Relaxed structures from a DFT study of Zr(CH3CH(CH2)CH3)Cl3 adsorbed on Al-terminated D023-ZrAl3(110)

They can include metastable forms and reference structures, such as a clean host or a free molecule. Learned potentials proposed many of the starting structures, and made any amorphous part.

A slab (Al66C4Cl3H9Zr19), relaxed in rev-vdW-DF2 with the first 48 atoms held:
101
Lattice="12.1265 0 0 -0.2084 12.1247 0 0 0 27.5" pbc="T T F"
Al 6.063 0 6
Al 0.993 1.01 6
Al 8.05 2.021 6
Al 2.979 3.031 6
Al 10.036 4.042 6
Al 4.966 5.052 6
Al -0.104 6.062 6
Al 6.952 7.073 6
Al 1.882 8.083 6
Al 8.938 9.094 6
Al 3.869 10.104 6
Al 10.925 11.114 6
Al 3.529 0.505 7.417
Zr 10.662 1.439 7.417
Zr 5.437 2.602 7.417
Al 0.444 3.537 7.417
Al 7.502 4.546 7.417
Zr 2.508 5.481 7.417
Zr 9.41 6.644 7.417
Al 4.416 7.579 7.417
Al 11.474 8.588 7.417
Zr 6.481 9.523 7.417
Zr 1.256 10.685 7.417
Al 8.389 11.62 7.417
Al 6.063 0 8.834
Al 0.993 1.01 8.834
Al 8.05 2.021 8.834
Al 2.979 3.031 8.834
Al 10.036 4.042 8.834
Al 4.966 5.052 8.834
Al -0.104 6.062 8.834
Al 6.952 7.073 8.834
Al 1.882 8.083 8.834
Al 8.938 9.094 8.834
Al 3.869 10.104 8.834
Al 10.925 11.114 8.834
Zr 3.451 0.581 10.25
Al 10.584 1.516 10.25
Al 5.515 2.525 10.25
Zr 0.522 3.46 10.25
Zr 7.423 4.623 10.25
Al 2.43 5.558 10.25
Al 9.488 6.567 10.25
Zr 4.495 7.502 10.25
Zr 11.396 8.665 10.25
Al 6.403 9.599 10.25
Al 1.334 10.608 10.25
Zr 8.467 11.543 10.25
Al 8.044 2.023 11.555
Al 10.036 4.044 11.638
Al -0.104 6.059 11.586
Al 1.879 8.09 11.561
Al 3.873 10.108 11.58
Al 5.853 12.12 11.58
Al 1.003 1.034 11.717
Al 2.955 3.016 11.718
Al 4.96 5.048 11.675
Al 6.944 7.058 11.702
Al 8.957 9.105 11.711
Al 10.927 11.122 11.685
Zr 10.632 1.466 13.045
Zr 5.436 2.582 13.034
Zr 2.486 5.504 13.034
Zr 6.479 9.526 13.048
Zr 1.279 10.687 13.035
Zr 9.433 6.629 13.103
Al 7.435 4.594 13.344
Al 3.458 0.576 13.42
Al 0.448 3.524 13.418
Al 4.491 7.509 13.404
Al 11.418 8.675 13.368
Al 8.464 11.539 13.42
Al 8.013 1.98 14.179
Al 1.921 8.116 14.196
Al 3.886 10.108 14.233
Al 5.852 12.108 14.233
Al -0.033 6.114 14.32
Al 4.932 5.021 14.441
Al 0.995 1.045 14.527
Al 2.943 3.034 14.536
Al 9.989 4 14.464
Al 10.956 11.154 14.46
Al 6.938 7.095 14.554
Al 8.913 9.094 14.598
Zr 9.576 6.396 16.08
H 10.355 1.986 16.325
H 8.505 3.769 16.635
C 9.59 3.988 16.637
H 0.232 3.442 16.678
Cl 11.983 6.416 16.753
Cl 7.158 6.378 16.854
Cl 9.482 8.833 16.899
C 10.341 2.729 17.146
C 11.79 3.022 17.524
H 9.723 4.713 17.494
H 0.169 2.097 17.843
H 8.553 1.821 18.018
C 9.579 2.092 18.313
H 11.848 3.743 18.355
H 10.087 1.177 18.654
H 9.514 2.785 19.168

A slab (Al66C4Cl3H9Zr19), relaxed in rev-vdW-DF2 with the first 48 atoms held:
101
Lattice="12.1265 0 0 -0.2084 12.1247 0 0 0 27.5" pbc="T T F"
Al 6.063 0 6
Al 0.993 1.01 6
Al 8.05 2.021 6
Al 2.979 3.031 6
Al 10.036 4.042 6
Al 4.966 5.052 6
Al -0.104 6.062 6
Al 6.952 7.073 6
Al 1.882 8.083 6
Al 8.938 9.094 6
Al 3.869 10.104 6
Al 10.925 11.114 6
Al 3.529 0.505 7.417
Zr 10.662 1.439 7.417
Zr 5.437 2.602 7.417
Al 0.444 3.537 7.417
Al 7.502 4.546 7.417
Zr 2.508 5.481 7.417
Zr 9.41 6.644 7.417
Al 4.416 7.579 7.417
Al 11.474 8.588 7.417
Zr 6.481 9.523 7.417
Zr 1.256 10.685 7.417
Al 8.389 11.62 7.417
Al 6.063 0 8.834
Al 0.993 1.01 8.834
Al 8.05 2.021 8.834
Al 2.979 3.031 8.834
Al 10.036 4.042 8.834
Al 4.966 5.052 8.834
Al -0.104 6.062 8.834
Al 6.952 7.073 8.834
Al 1.882 8.083 8.834
Al 8.938 9.094 8.834
Al 3.869 10.104 8.834
Al 10.925 11.114 8.834
Zr 3.451 0.581 10.25
Al 10.584 1.516 10.25
Al 5.515 2.525 10.25
Zr 0.522 3.46 10.25
Zr 7.423 4.623 10.25
Al 2.43 5.558 10.25
Al 9.488 6.567 10.25
Zr 4.495 7.502 10.25
Zr 11.396 8.665 10.25
Al 6.403 9.599 10.25
Al 1.334 10.608 10.25
Zr 8.467 11.543 10.25
Al 8.053 2.034 11.619
Al 10.045 4.047 11.562
Al 12.018 6.065 11.587
Al 1.878 8.082 11.586
Al 3.866 10.094 11.556
Al 5.847 12.12 11.606
Al 1.001 1.028 11.703
Al 2.971 3.018 11.717
Al 4.979 5.061 11.718
Al 6.936 7.068 11.703
Al 8.945 9.104 11.709
Al 10.922 11.116 11.692
Zr 10.656 1.46 13.039
Zr 5.452 2.583 13.04
Zr 2.489 5.496 13.04
Zr 6.47 9.527 13.045
Zr 9.393 6.673 13.066
Zr 1.235 10.693 13.053
Al 8.402 11.61 13.195
Al 3.466 0.564 13.408
Al 0.509 3.483 13.407
Al 7.443 4.595 13.402
Al 4.468 7.512 13.4
Al 11.37 8.684 13.455
Al 10.056 4.074 14.197
Al 12.014 6.082 14.238
Al 1.86 8.087 14.237
Al 3.836 10.081 14.186
Al 6.012 0.006 14.338
Al 8.037 2.051 14.38
Al 1.021 1.045 14.509
Al 2.983 3.031 14.526
Al 4.965 5.043 14.525
Al 6.907 7.031 14.493
Al 10.979 11.159 14.605
Al 8.896 9.09 14.705
Zr 8.441 11.54 16.006
H 9.131 7.195 16.582
Cl 8.437 1.911 16.723
H 11.205 8.612 16.664
Cl 5.983 11.524 16.699
H 7.369 9.012 16.921
C 8.449 9.235 16.885
Cl 10.745 11.653 17.014
C 9.226 7.977 17.363
C 10.717 8.228 17.576
H 8.623 9.983 17.704
H 11.224 7.292 17.858
H 10.888 8.963 18.378
H 7.515 7.167 18.461
C 8.574 7.414 18.632
H 9.089 6.498 18.96
H 8.624 8.146 19.454

A slab (Al66C4Cl3H9Zr19), relaxed in rev-vdW-DF2 with the first 48 atoms held:
101
Lattice="12.1265 0 0 -0.2084 12.1247 0 0 0 27.5" pbc="T T F"
Al 6.063 0 6
Al 0.993 1.01 6
Al 8.05 2.021 6
Al 2.979 3.031 6
Al 10.036 4.042 6
Al 4.966 5.052 6
Al -0.104 6.062 6
Al 6.952 7.073 6
Al 1.882 8.083 6
Al 8.938 9.094 6
Al 3.869 10.104 6
Al 10.925 11.114 6
Al 3.529 0.505 7.417
Zr 10.662 1.439 7.417
Zr 5.437 2.602 7.417
Al 0.444 3.537 7.417
Al 7.502 4.546 7.417
Zr 2.508 5.481 7.417
Zr 9.41 6.644 7.417
Al 4.416 7.579 7.417
Al 11.474 8.588 7.417
Zr 6.481 9.523 7.417
Zr 1.256 10.685 7.417
Al 8.389 11.62 7.417
Al 6.063 0 8.834
Al 0.993 1.01 8.834
Al 8.05 2.021 8.834
Al 2.979 3.031 8.834
Al 10.036 4.042 8.834
Al 4.966 5.052 8.834
Al -0.104 6.062 8.834
Al 6.952 7.073 8.834
Al 1.882 8.083 8.834
Al 8.938 9.094 8.834
Al 3.869 10.104 8.834
Al 10.925 11.114 8.834
Zr 3.451 0.581 10.25
Al 10.584 1.516 10.25
Al 5.515 2.525 10.25
Zr 0.522 3.46 10.25
Zr 7.423 4.623 10.25
Al 2.43 5.558 10.25
Al 9.488 6.567 10.25
Zr 4.495 7.502 10.25
Zr 11.396 8.665 10.25
Al 6.403 9.599 10.25
Al 1.334 10.608 10.25
Zr 8.467 11.543 10.25
Al 6.059 -0.001 11.59
Al 8.057 2.015 11.558
Al 10.038 4.046 11.581
Al 12.017 6.06 11.581
Al 1.885 8.077 11.565
Al 3.871 10.107 11.604
Al 1.02 1.026 11.723
Al 2.966 3.007 11.721
Al 4.963 5.046 11.682
Al 6.939 7.066 11.698
Al 8.953 9.119 11.727
Al 10.937 11.121 11.677
Zr 10.665 1.464 13.036
Zr 5.463 2.576 13.036
Zr 2.485 5.478 13.036
Zr 9.411 6.644 13.045
Zr 1.286 10.659 13.04
Zr 6.463 9.537 13.108
Al 8.473 11.566 13.349
Al 3.518 0.516 13.427
Al 0.52 3.463 13.428
Al 7.437 4.613 13.397
Al 4.464 7.498 13.358
Al 11.376 8.67 13.424
Al 8.085 2.06 14.192
Al 10.043 4.063 14.232
Al 12.005 6.065 14.232
Al 1.842 8.052 14.201
Al 6.122 0.061 14.328
Al 3.824 10.052 14.368
Al 10.973 11.157 14.439
Al 1.036 1.007 14.545
Al 2.986 2.994 14.543
Al 4.94 5.012 14.451
Al 6.97 7.035 14.546
Al 8.923 9.075 14.668
Zr 6.447 9.653 16.098
H 10.918 8.981 16.543
Cl 6.422 12.081 16.74
C 8.854 9.64 16.76
Cl 3.988 9.729 16.754
H 9.006 10.736 16.761
H 9.537 6.912 16.866
Cl 6.437 7.259 16.897
C 10.137 8.965 17.331
H 8.097 9.456 17.578
C 9.902 7.506 17.718
H 10.84 7.05 18.071
H 10.902 10.813 18.219
H 9.16 7.43 18.53
C 10.678 9.776 18.513
H 11.603 9.325 18.904
H 9.941 9.807 19.333

A slab (Al66C4Cl3H9Zr19), relaxed in rev-vdW-DF2 with the first 48 atoms held:
101
Lattice="12.1265 0 0 -0.2084 12.1247 0 0 0 27.5" pbc="T T F"
Al 6.063 0 6
Al 0.993 1.01 6
Al 8.05 2.021 6
Al 2.979 3.031 6
Al 10.036 4.042 6
Al 4.966 5.052 6
Al -0.104 6.062 6
Al 6.952 7.073 6
Al 1.882 8.083 6
Al 8.938 9.094 6
Al 3.869 10.104 6
Al 10.925 11.114 6
Al 3.529 0.505 7.417
Zr 10.662 1.439 7.417
Zr 5.437 2.602 7.417
Al 0.444 3.537 7.417
Al 7.502 4.546 7.417
Zr 2.508 5.481 7.417
Zr 9.41 6.644 7.417
Al 4.416 7.579 7.417
Al 11.474 8.588 7.417
Zr 6.481 9.523 7.417
Zr 1.256 10.685 7.417
Al 8.389 11.62 7.417
Al 6.063 0 8.834
Al 0.993 1.01 8.834
Al 8.05 2.021 8.834
Al 2.979 3.031 8.834
Al 10.036 4.042 8.834
Al 4.966 5.052 8.834
Al -0.104 6.062 8.834
Al 6.952 7.073 8.834
Al 1.882 8.083 8.834
Al 8.938 9.094 8.834
Al 3.869 10.104 8.834
Al 10.925 11.114 8.834
Zr 3.451 0.581 10.25
Al 10.584 1.516 10.25
Al 5.515 2.525 10.25
Zr 0.522 3.46 10.25
Zr 7.423 4.623 10.25
Al 2.43 5.558 10.25
Al 9.488 6.567 10.25
Zr 4.495 7.502 10.25
Zr 11.396 8.665 10.25
Al 6.403 9.599 10.25
Al 1.334 10.608 10.25
Zr 8.467 11.543 10.25
Al 8.056 2.018 11.56
Al 10.039 4.048 11.579
Al 12.018 6.061 11.582
Al 1.887 8.076 11.559
Al 3.87 10.107 11.59
Al 5.852 12.123 11.599
Al 1.017 1.025 11.721
Al 2.964 3.006 11.722
Al 4.96 5.043 11.678
Al 6.928 7.056 11.73
Al 8.945 9.106 11.698
Al 10.931 11.118 11.681
Zr 10.664 1.464 13.036
Zr 5.463 2.577 13.036
Zr 2.486 5.479 13.037
Zr 9.409 6.644 13.047
Zr 1.284 10.66 13.037
Zr 6.47 9.537 13.111
Al 3.515 0.519 13.427
Al 0.518 3.463 13.427
Al 7.416 4.646 13.416
Al 4.477 7.493 13.363
Al 11.409 8.651 13.395
Al 8.473 11.572 13.362
Al 8.079 2.065 14.192
Al 10.031 4.062 14.229
Al 12.001 6.057 14.235
Al 1.847 8.049 14.192
Al 3.814 10.044 14.325
Al 6.109 0.057 14.352
Al 4.929 5.004 14.449
Al 10.967 11.14 14.45
Al 1.029 1.007 14.543
Al 2.984 2.99 14.544
Al 8.981 9.072 14.547
Al 6.959 7.086 14.708
Zr 6.369 9.605 16.093
H 7.502 4.565 16.335
Cl 3.958 9.474 16.741
Cl 6.223 12.047 16.748
C 6.572 7.169 16.838
H 5.625 6.601 16.905
Cl 8.759 9.616 16.901
H 8.676 6.66 17.084
C 7.524 4.873 17.393
C 7.71 6.383 17.549
H 6.345 8.022 17.543
H 8.346 4.327 17.882
H 6.577 4.547 17.857
C 7.782 6.747 19.037
H 7.972 7.821 19.179
H 8.591 6.191 19.536
H 6.836 6.493 19.543

A slab (Al66C4Cl3H9Zr19), relaxed in rev-vdW-DF2 with the first 48 atoms held:
101
Lattice="12.1265 0 0 -0.2084 12.1247 0 0 0 27.5" pbc="T T F"
Al 6.063 0 6
Al 0.993 1.01 6
Al 8.05 2.021 6
Al 2.979 3.031 6
Al 10.036 4.042 6
Al 4.966 5.052 6
Al -0.104 6.062 6
Al 6.952 7.073 6
Al 1.882 8.083 6
Al 8.938 9.094 6
Al 3.869 10.104 6
Al 10.925 11.114 6
Al 3.529 0.505 7.417
Zr 10.662 1.439 7.417
Zr 5.437 2.602 7.417
Al 0.444 3.537 7.417
Al 7.502 4.546 7.417
Zr 2.508 5.481 7.417
Zr 9.41 6.644 7.417
Al 4.416 7.579 7.417
Al 11.474 8.588 7.417
Zr 6.481 9.523 7.417
Zr 1.256 10.685 7.417
Al 8.389 11.62 7.417
Al 6.063 0 8.834
Al 0.993 1.01 8.834
Al 8.05 2.021 8.834
Al 2.979 3.031 8.834
Al 10.036 4.042 8.834
Al 4.966 5.052 8.834
Al -0.104 6.062 8.834
Al 6.952 7.073 8.834
Al 1.882 8.083 8.834
Al 8.938 9.094 8.834
Al 3.869 10.104 8.834
Al 10.925 11.114 8.834
Zr 3.451 0.581 10.25
Al 10.584 1.516 10.25
Al 5.515 2.525 10.25
Zr 0.522 3.46 10.25
Zr 7.423 4.623 10.25
Al 2.43 5.558 10.25
Al 9.488 6.567 10.25
Zr 4.495 7.502 10.25
Zr 11.396 8.665 10.25
Al 6.403 9.599 10.25
Al 1.334 10.608 10.25
Zr 8.467 11.543 10.25
Al 8.045 2.011 11.598
Al 10.046 4.047 11.624
Al -0.099 6.074 11.562
Al 1.886 8.082 11.586
Al 3.868 10.101 11.585
Al 5.846 12.121 11.552
Al 1.002 1.025 11.718
Al 2.976 3.014 11.707
Al 4.974 5.056 11.707
Al 6.956 7.068 11.69
Al 8.957 9.104 11.702
Al 10.913 11.106 11.717
Zr 10.643 1.457 13.04
Zr 9.437 6.644 13.029
Zr 1.274 10.669 13.04
Zr 5.448 2.591 13.056
Zr 2.53 5.469 13.06
Zr 6.491 9.495 13.055
Al 7.508 4.559 13.216
Al 3.461 0.557 13.403
Al 0.489 3.483 13.403
Al 11.425 8.654 13.401
Al 8.453 11.555 13.393
Al 4.52 7.468 13.459
Al -0.077 6.081 14.198
Al 1.903 8.075 14.237
Al 3.874 10.08 14.236
Al 5.832 12.085 14.178
Al 8.068 1.968 14.324
Al 10.061 4.035 14.402
Al 0.983 1.011 14.526
Al 2.936 2.991 14.502
Al 8.983 9.122 14.506
Al 10.923 11.12 14.525
Al 7.021 7.118 14.607
Al 4.918 4.974 14.679
Zr 7.301 4.539 16.058
Cl 7.552 2.026 16.645
Cl 9.856 4.419 16.724
H 4.018 4.642 16.735
C 5.044 5.021 16.909
Cl 7.503 6.909 16.977
H 4.951 6.103 17.08
H 4.904 2.354 17.492
H 6.682 4.123 18.149
C 5.56 4.33 18.185
C 4.888 2.97 18.402
H 3.837 3.137 18.685
H 5.376 2.405 19.208
H 5.941 6.181 19.285
C 5.41 5.228 19.418
H 4.345 5.446 19.584
H 5.804 4.729 20.316
